Computed values

Formula	Space group	Theory	Electron λ_mfp (300 K, r2SCAN) [nm]
h-Al2Ti	-	phonons alone in r²SCAN, at 300 K	12.3
famatinite-type AsCu3Se4	-	phonons alone in r²SCAN, at 300 K	7.9
InPdZn	Cmcm, orthorhombic	phonons alone in r²SCAN, at 300 K	10.5
Nd2RhCu	P21/m	phonons alone in r²SCAN, at 300 K	4.4